crystal & symmetry & case & functional & remark & result \\
\hline
TaAs & I41md & free-standing 0.59 nm thick (001) film, 4 atomic layers, unlike faces with the top one Ta-terminated, with 8.4 N atoms/nm² adsorbed in an ordered layer on the top face, 300 K, current along the less conductive in-plane <100> axis & PBEsol + non-self-consistent spin-orbit coupling on rescaled r2SCAN geometries & not checked against measurements & ballistic-limit G/W 4.72 G₀/nm; ballistic conductance per unit cross-sectional area 0.628 ×10¹⁵ S/m²; ballistic conductance per area normalized to the bulk value 19.0; (σ/τ)/(σ/τ)_bulk at equal constant τ 13.3 \\
monoclinic ZrO$_{2}$ & - & defect pair of carbon replacing oxygen and silicon replacing zirconium, charge +3, at a 3-fold site of O, C1 symmetry, atom: the defect's Si, with 4 O and 1 C as neighbours & DFT-r2SCAN & - & largest wavenumber from the one-atom partial Hessian (rest of the lattice frozen) 628 cm^-1; second-highest vibrational wavenumber from the single-atom partial Hessian (all other atoms frozen) 534 cm^-1; Einstein-oscillator wavenumber ν̃_E for one atom vibrating along its axis of smallest force constant in an otherwise rigid lattice 440 cm^-1 \\
the gas-phase abstraction Cu(Me-amd) + CH3 → Cu(CH3NC(CH2)NCH3) + CH4 & - & Me-amd: N,N'-dimethylacetamidinate & CCSD(T)//ωB97X-D3(BJ) & the same calculation in ωB97M-V missed its lab check on transition metals' reaction enthalpies & molar reaction enthalpy Δ$_{r}$H at T = 298 K -33.3 kJ/mol \\
α-cristobalite SiO$_{2}$ (101) with silanol number α$_{OH}$ = 4.9 nm⁻² (single silanols) & - & C atom (bonded to 3 H and C; one of 3 alike) of intact adsorbed Y(EtCp)3, at a coverage of 0.61/nm² & PBEsol ΔSCF on r2SCAN+rVV10 geometries & its lab check passed, but had no case like this & C 1s core-level binding energy (CLBE, from the surface's pre-adsorption vacuum level, aligned to one measured peak) 289.89 eV \\